r2SCAN+U gives LiAc3Co2O9 (P-3m1) an electron mass (in the ab plane) of 1.2 m_e and an electron mass (along c) of 1.6 m_e.

r2SCAN+rVV10 predicts that C10H12O2S4W (P-1) has an electron mass (at 10° from [1−1−1]) of 3.6 m_e and an electron mass (at 30° from [111]) of 8.0 m_e.

r2SCAN+rVV10 gives C16H24CdN8O8 (P-1) an electron mass (at 9° from a) of 2.9 m_e, an electron mass (at 9° from the normal to the ac plane) of 6.6 m_e and an electron mass (at 6° from c) of 16 m_e.

r2SCAN+rVV10 predicts that PdAu2F8 (C2/m) has an electron mass (at 4° from [10−1]) of 0.27 m_e, an electron mass (at 29° from [101]) of 8.5 m_e and an electron mass (along b) of 16 m_e.

r2SCAN+rVV10 predicts that C12H7Br2N (P21) has an electron mass (at 2° from the normal to the bc plane) of 3.9 m_e, an electron mass (along b) of 14 m_e and an electron mass (at 2° from c) of 34 m_e.

r2SCAN+U predicts that PaNbVO6 (P-31c) has an electron mass (in the ab plane) of 6.7 m_e and an electron mass (along c) of 4.0 m_e.

r2SCAN+rVV10 predicts that UBr2Cl2 (C2/m) has an electron mass (along b) of 4.0 m_e and an electron mass (along a) of 8.5 m_e.

r2SCAN predicts that TbErAg2Se4 (Cmm2) has an electron mass (along a) of 0.40 m_e, an electron mass (along c) of 0.43 m_e and an electron mass (along b) of 0.57 m_e.

r2SCAN predicts that Zn(BH4)2 (I4122) has an electron mass (in the ab plane) of 1.0 m_e and an electron mass (along c) of 0.37 m_e.

r2SCAN gives Sr2PtSbO6 (C2/m) an electron mass (along b) of 7.9 m_e, an electron mass (at 7° from c) of 8.3 m_e and an electron mass (at 7° from the normal to the bc plane) of 37 m_e.

r2SCAN+U+rVV10 predicts that nickel selenite (C2/m) has an electron mass (at 7° from [10−1]) of 0.99 m_e, an electron mass (at 9° from [101]) of 2.7 m_e and an electron mass (along b) of 3.0 m_e.

r2SCAN+U predicts that vanadium(III) oxide (P1) has an electron mass (at 12° from [10−1]) of 14 m_e and an electron mass (at 12° from b) of 26 m_e.

r2SCAN predicts that sodium yttrium carbonate (C2/c) has an electron mass (along b) of 1.0 m_e, an electron mass (at 19° from the normal to the ab plane) of 1.1 m_e and an electron mass (at 19° from a) of 1.7 m_e.

r2SCAN+rVV10 predicts that TlInNpCl6 (P42nm) has an electron mass (in the ab plane) of 24 m_e.

r2SCAN+rVV10 predicts that Cs5InCl6 (C2/m) has an electron mass (at 9° from [10−1]) of 1.4 m_e, an electron mass (along b) of 2.0 m_e and an electron mass (at 9° from [101]) of 2.9 m_e.

r2SCAN+rVV10 gives LiNpBr6 (R-3) an electron mass (in the ab plane) of 6.6 m_e and an electron mass (along c) of 39 m_e.

r2SCAN+rVV10 predicts that C18H10Cl2N2 (P21/c) has an electron mass (along b) of 1.7 m_e and an electron mass (along c) of 22 m_e.

r2SCAN predicts that K2MgHF3 (Immm) has an electron mass (along b) of 0.67 m_e, an electron mass (along a) of 0.73 m_e and an electron mass (along c) of 1.2 m_e.

r2SCAN gives Ag2SnGeS4 (Pmn21) an electron mass (along c) of 0.55 m_e, an electron mass (along a) of 0.62 m_e and an electron mass (along b) of 1.8 m_e.

r2SCAN+rVV10 gives EuLuAgTe3 (Cmcm) an electron mass (along a) of 0.33 m_e, an electron mass (along c) of 1.1 m_e and an electron mass (along b) of 1.6 m_e.

r2SCAN gives NaCuRhF6 (P42nm) an electron mass (in the ab plane) of 17 m_e and an electron mass (along c) of 8.5 m_e.

r2SCAN+U gives K3Ni2AsO6 (C2/m) an electron mass (at 7° from a) of 0.44 m_e, an electron mass (along b) of 0.45 m_e and an electron mass (at 7° from the normal to the ab plane) of 0.54 m_e.

r2SCAN gives K3Li2PdF9 (P-3m1) an electron mass (in the ab plane) of 3.2 m_e and an electron mass (along c) of 16 m_e.

r2SCAN+U gives ZnNiMoO(PO4)2 (Pnma) an electron mass (along b) of 5.9 m_e.

r2SCAN gives AcSnSbO6 (P-31c) an electron mass (in the ab plane) of 0.37 m_e and an electron mass (along c) of 0.44 m_e.

r2SCAN gives Am3CmZr4O14 (R-3m) an electron mass (in the ab plane) of 28 m_e and an electron mass (along c) of 21 m_e.

r2SCAN gives BaTaVO6 (P3) an electron mass (in the ab plane) of 8.8 m_e and an electron mass (along c) of 25 m_e.

r2SCAN+rVV10 gives C12H18IN (P21) an electron mass (along b) of 3.8 m_e, an electron mass (at 3° from the normal to the bc plane) of 8.1 m_e and an electron mass (at 3° from c) of 15 m_e.

r2SCAN gives rubidium copper trifluoride (P4/mbm) an electron mass (in the ab plane) of 9.4 m_e and an electron mass (along c) of 1.5 m_e.

r2SCAN gives 6H-Ba3ErRu2O9 an electron mass (in the ab plane) of 6.6 m_e.

r2SCAN+U predicts that strontium manganite (C2/c) has an electron mass (at 10° from the normal to the ab plane) of 1.4 m_e, an electron mass (at 10° from a) of 5.8 m_e and an electron mass (along b) of 12 m_e.

r2SCAN+rVV10 predicts that Tl2PbBeCl6 (R3) has an electron mass (in the ab plane) of 2.2 m_e and an electron mass (along c) of 1.6 m_e.